r2SCAN gives Si_i at the C-terminated core of the 30° Shockley partial of a basal-plane dislocation in SiC (silicon carbide) (P6_3mc, no. 186) (4H polytype, Burgers vector 1/3⟨1-100⟩, line along ⟨11-20⟩, glide plane (0001), core structure: glide set, with its core atoms paired along the line, one defect per 12.3 Å of line) a distance of the lowest-energy site from the dislocation core centre, charge state 0 of 1.1 angstrom and an excess Voronoi volume, in the undecorated dislocation core, of the lowest-energy site for defect charge 0 of 2.3 %.